DFT results

| crystal | case | functional | remark | result |
|---|---|---|---|---|
| SiCl₄ over hydroxylated h-La₂O₃(0001) (hexagonal, 10.0 OH per nm²) | coverage 0.83 per nm², intact | rev-vdW-DF2//r2SCAN+rVV10 | not checked against measurements; one of several forms of this termination; the surface is metastable, as it has a lower form; at best metastable, as a reacted form is lower in r2SCAN+rVV10; a bond of the surface opens | adsorption energy (negative if bound) -2.28 eV |
| gas-phase reaction Ru(C6H6) + Si(NH2)4 → RuH(NHSi(NH2)3)(C6H6) | second reactant: a molecular model of an amino group; surface modeled: silicon nitride | transition-state theory with Eckart tunneling on r2SCAN-D4//ωB97X-D3(BJ) (ωB97X-V for some structures) | not checked against measurements; in ωB97M-V at 300 °C it's limited by collisions, so only an upper bound; another of the model's groups binds in the highest saddle, which may lie too low; needs a change of spin, so may be far slower; overstated, as the saddle lies below the reactants | log10 of the rate constant in cm³ molecule⁻¹ s⁻¹ (100 °C, singlet path, high-pressure limit) -9.5; log10 of the rate constant in cm³ molecule⁻¹ s⁻¹ (200 °C, singlet path, high-pressure limit) -9.5; log10 of the rate constant in cm³ molecule⁻¹ s⁻¹ (300 °C, singlet path, high-pressure limit) -9.5; log10 of the rate constant in cm³ molecule⁻¹ s⁻¹ (400 °C, singlet path, high-pressure limit) -9.4 |
| amorphous SiO₂ with 4.1 OH/nm² | reaction O-H* + SiHCl3 → O-SiCl3* + H2, 1.45 nm² cell | optB88-vdW//r2SCAN+rVV10 | not checked against measurements; one patch of a glass that a learned potential made; the slab has a lower form | reaction energy (from the separated reactants to the adsorbed products) -1.24 eV; reaction energy (from the separated reactants to the separated products) -1.16 eV; desorption energy of the gaseous product 0.07 eV |
| gaseous AlMe2I | name: iododimethylaluminium | ωB97M-V//ωB97X-D3(BJ) | - | change in the cation's energy on relaxing from the neutral's geometry -0.27 eV |
| amorphous InGaZnO₄ cooled from the melt at 270 K/ps | O atom (neighbours Ga at 1.83 Å (which has 4 O), Ga at 1.84 Å (4 O), In at 2.17 Å (5 O)), defect-free, quenched sample 6 | r2SCAN | not checked against measurements; a learned potential made the glass | initial-state O 1s binding-energy shift (relative to its element's mean in the defect-free film) 0.26 eV |
| the reaction N2H4* → NH2NH* + H* on Mo(110) precovered with 2.3 (Cp) per nm² | 1.75 nm² cell | harmonic transition-state theory on RPBE//rev-vdW-DF2 | the barrier may be too high, as the path starts above the reactants' lowest state; any barrier to entering the layer is left out | log10 of the reaction probability per collision from the gas (300 °C, if the layer doesn't block it) -8.6 |
| interstitial O near the interfaces of the HfO₂/SiO₂ stack on Si(001) | 1.4 Å into the amorphous SiO2 from interface 1, the upper (001) face of Si against SiO2, bonded to 2 Si at charge 0 | TASK | one site in one model; shallow levels aren't counted; the defect moves or rebonds away from this site | stable charge across the gap of Si 0.00 e |
| CH₃F/NiAl(110) with mixed Al/Ni termination | - | RPBE//rev-vdW-DF2 | the same calculation in rev-vdW-DF2 missed its lab check | adsorption energy (negative if bound) 0.10 eV; formation energy (against CH4(g), HF(g) and H2(g)) 1.31 eV |
| uncovered (111) face of copper | surface Cu atom (bonded to 9 Cu, and to C of the adsorbate; 0.1 Å above the adsorbate-free surface's top heavy atom) beside intact adsorbed hexafluoroacetylacetone (enol), coverage 1.14 per nm² | r2SCAN+rVV10 | - | shortest bond length Cu-Cu 2.50 Å; longest bond length Cu-Cu 2.58 Å; bond length Cu-C (to the adsorbate) 2.05 Å |
| gas-phase ion-pair formation e⁻ + n-C4F9 → n-C3F7⁺ + CF2⁻ + e⁻ | parent molecule: nonafluorobutyl radical | B2GP-PLYP-D3(BJ)//ωB97X-D3(BJ) | not checked against measurements | thermochemical threshold energy at 0 K 11.16 eV |
| gas-phase dissociative electron attachment e⁻ + Se(iPr) → Se + iPr⁻ | - | PBE0-D3(BJ)//ωB97X-D3(BJ) | not checked against measurements | thermochemical threshold energy at 0 K 2.94 eV |
| germanium–lead neutral-atom pair in isolation | lowest electronic state found, relative to the separate atoms | scalar-relativistic MP2 | not checked against measurements; lacks spin-orbit coupling, which matters here | interaction energy (1.1 Å apart) 135.4 eV; interaction energy (1.2 Å apart) 84.88 eV; interaction energy (1.3 Å apart) 53.55 eV; interaction energy (1.4 Å apart) 33.73 eV; interaction energy (1.5 Å apart) 20.98 eV; interaction energy (1.6 Å apart) 12.67 eV |